## lithium calcium silicate in I-42m, at 600 kelvin
r2SCAN results
frequency ω at which the normalized cumulative κL of 100 nm grains reaches 50%: 133 cm-1
frequency ω at which the normalized cumulative κL of 100 nm grains reaches 90%: 426 cm-1

## ZnMnCr4S8 (zinc manganese chromium sulfide) in F-43m, at 300 kelvin
r2SCAN results
frequency ω at which the normalized cumulative κL of 100 nm grains reaches 50%: 83 cm-1
frequency ω at which the normalized cumulative κL of 100 nm grains reaches 90%: 194 cm-1

## MgCo3MnO8 in C2, at 600 K
r2SCAN+U results
frequency ω at which the normalized cumulative κL of 100 nm grains reaches 50%: 141 cm-1
frequency ω at which the normalized cumulative κL of 100 nm grains reaches 90%: 345 cm-1

## Ba3Mn2S6 (barium manganese sulfide) in I4/mmm, at 300 kelvin
r2SCAN+rVV10 results
frequency ω at which the normalized cumulative κL of 100 nm grains reaches 50%: 62 cm-1
frequency ω at which the normalized cumulative κL of 100 nm grains reaches 90%: 215 cm-1

## Mg2ZnS3 (magnesium zinc sulfide) in Cc, at 600 kelvin
r2SCAN results
frequency ω at which the normalized cumulative κL of 100 nm grains reaches 50%: 68 cm-1
frequency ω at which the normalized cumulative κL of 100 nm grains reaches 90%: 156 cm-1

## Al2 Ga3 La3 O14 Sn1 in P321, at 300 kelvin
r2SCAN results
frequency ω at which the normalized cumulative κL of 100 nm grains reaches 50%: 96 cm-1
frequency ω at which the normalized cumulative κL of 100 nm grains reaches 90%: 462 cm-1

## Ge3 O4 in Pbam, at 300 kelvin
r2SCAN results
frequency ω at which the normalized cumulative κL of 100 nm grains reaches 50%: 95 cm-1
frequency ω at which the normalized cumulative κL of 100 nm grains reaches 90%: 231 cm-1

## Fr2CaH4 (francium calcium hydride) in I4/mmm, at 300 kelvin
r2SCAN results
frequency ω at which the normalized cumulative κL of 100 nm grains reaches 50%: 36 cm-1
frequency ω at which the normalized cumulative κL of 100 nm grains reaches 90%: 170 cm-1

## GaAlO3 (gallium aluminum oxide) in Pna21, at 600 kelvin
r2SCAN results
frequency ω at which the normalized cumulative κL of 100 nm grains reaches 50%: 83 cm-1
frequency ω at which the normalized cumulative κL of 100 nm grains reaches 90%: 480 cm-1

## Al2 Mg2 S3 Te2 in P-3m1, at 300 kelvin
r2SCAN+rVV10 results
frequency ω at which the normalized cumulative κL of 100 nm grains reaches 50%: 72 cm-1
frequency ω at which the normalized cumulative κL of 100 nm grains reaches 90%: 147 cm-1

## B2 Mg1 O6 Si1 in R-3, at 300 kelvin
r2SCAN results
frequency ω at which the normalized cumulative κL of 100 nm grains reaches 50%: 188 cm-1
frequency ω at which the normalized cumulative κL of 100 nm grains reaches 90%: 385 cm-1

## CsTbS2 in R-3m, at 300 K
r2SCAN+rVV10 results
frequency ω at which the normalized cumulative κL of 100 nm grains reaches 50%: 59 cm-1
frequency ω at which the normalized cumulative κL of 100 nm grains reaches 90%: 116 cm-1

## BaInP (barium indium phosphide) in Pnma, at 600 kelvin
r2SCAN+rVV10 results
frequency ω at which the normalized cumulative κL of 100 nm grains reaches 50%: 45 cm-1
frequency ω at which the normalized cumulative κL of 100 nm grains reaches 90%: 103 cm-1

## Al1 B12 C2 in Cm, at 600 kelvin
r2SCAN results
frequency ω at which the normalized cumulative κL of 100 nm grains reaches 50%: 224 cm-1
frequency ω at which the normalized cumulative κL of 100 nm grains reaches 90%: 514 cm-1

## zinc orthotitanate in Fd-3m, at 300 kelvin
r2SCAN results
frequency ω at which the normalized cumulative κL of 100 nm grains reaches 50%: 91 cm-1
frequency ω at which the normalized cumulative κL of 100 nm grains reaches 90%: 277 cm-1

## CuAl2Cr3S8 in R3m, at 600 K
r2SCAN results
frequency ω at which the normalized cumulative κL of 100 nm grains reaches 50%: 67 cm-1
frequency ω at which the normalized cumulative κL of 100 nm grains reaches 90%: 178 cm-1

## SrSnV2O8 (strontium tin vanadium oxide) in C2/c, at 300 kelvin
r2SCAN results
frequency ω at which the normalized cumulative κL of 100 nm grains reaches 50%: 63 cm-1
frequency ω at which the normalized cumulative κL of 100 nm grains reaches 90%: 358 cm-1

## Ag2 Cu1 P1 Te4 in I-4, at 300 kelvin
r2SCAN+rVV10 results
frequency ω at which the normalized cumulative κL of 100 nm grains reaches 50%: 32 cm-1
frequency ω at which the normalized cumulative κL of 100 nm grains reaches 90%: 99 cm-1

## MgMnSnO4 in Imma, at 300 K
r2SCAN+U results
frequency ω at which the normalized cumulative κL of 100 nm grains reaches 50%: 89 cm-1
frequency ω at which the normalized cumulative κL of 100 nm grains reaches 90%: 253 cm-1

## 2H-AuAlO2, at 300 kelvin
r2SCAN results
frequency ω at which the normalized cumulative κL of 100 nm grains reaches 50%: 150 cm-1
frequency ω at which the normalized cumulative κL of 100 nm grains reaches 90%: 389 cm-1

## Ni2 O6 Sr1 Te1 in R3, at 600 kelvin
r2SCAN+U results
frequency ω at which the normalized cumulative κL of 100 nm grains reaches 50%: 59 cm-1
frequency ω at which the normalized cumulative κL of 100 nm grains reaches 90%: 160 cm-1

## Cd2GeP4 in Pnma, at 600 K
r2SCAN results
frequency ω at which the normalized cumulative κL of 100 nm grains reaches 50%: 45 cm-1
frequency ω at which the normalized cumulative κL of 100 nm grains reaches 90%: 148 cm-1

## ordered Hg0.5Zn0.5S in Cm, at 300 kelvin
r2SCAN results
frequency ω at which the normalized cumulative κL of 100 nm grains reaches 50%: 68 cm-1
frequency ω at which the normalized cumulative κL of 100 nm grains reaches 90%: 134 cm-1

## ordered W0.5Mo0.5SeS in P3m1, at 600 kelvin
r2SCAN+rVV10 results
frequency ω at which the normalized cumulative κL of 100 nm grains reaches 50%: 101 cm-1
frequency ω at which the normalized cumulative κL of 100 nm grains reaches 90%: 155 cm-1

## Ba3HfV2O9 (barium hafnium vanadium oxide) in C2, at 600 kelvin
r2SCAN+U results
frequency ω at which the normalized cumulative κL of 100 nm grains reaches 50%: 71 cm-1
frequency ω at which the normalized cumulative κL of 100 nm grains reaches 90%: 259 cm-1

## NiMnFeS3 in P21/m, at 300 K
r2SCAN+rVV10 results
frequency ω at which the normalized cumulative κL of 100 nm grains reaches 50%: 48 cm-1
frequency ω at which the normalized cumulative κL of 100 nm grains reaches 90%: 116 cm-1

## langasite-type BTGS, at 300 kelvin
r2SCAN results
frequency ω at which the normalized cumulative κL of 100 nm grains reaches 50%: 51 cm-1
frequency ω at which the normalized cumulative κL of 100 nm grains reaches 90%: 188 cm-1

## aluminum thiophosphate in P-42c, at 600 kelvin
r2SCAN+rVV10 results
frequency ω at which the normalized cumulative κL of 100 nm grains reaches 50%: 194 cm-1
frequency ω at which the normalized cumulative κL of 100 nm grains reaches 90%: 325 cm-1

## Ba1 N8 Si6 in Imm2, at 600 kelvin
r2SCAN results
frequency ω at which the normalized cumulative κL of 100 nm grains reaches 50%: 251 cm-1
frequency ω at which the normalized cumulative κL of 100 nm grains reaches 90%: 484 cm-1

## YMgInS4 (yttrium magnesium indium sulfide) in Imma, at 300 kelvin
r2SCAN results
frequency ω at which the normalized cumulative κL of 100 nm grains reaches 50%: 58 cm-1
frequency ω at which the normalized cumulative κL of 100 nm grains reaches 90%: 152 cm-1

## CoCr2Se4 (cobalt chromium selenide) in C2/m, at 300 kelvin
r2SCAN results
frequency ω at which the normalized cumulative κL of 100 nm grains reaches 50%: 70 cm-1
frequency ω at which the normalized cumulative κL of 100 nm grains reaches 90%: 151 cm-1

## Mg3VO4 (magnesium vanadium oxide) in Cmmm, at 600 kelvin
r2SCAN+U results
frequency ω at which the normalized cumulative κL of 100 nm grains reaches 50%: 197 cm-1
frequency ω at which the normalized cumulative κL of 100 nm grains reaches 90%: 376 cm-1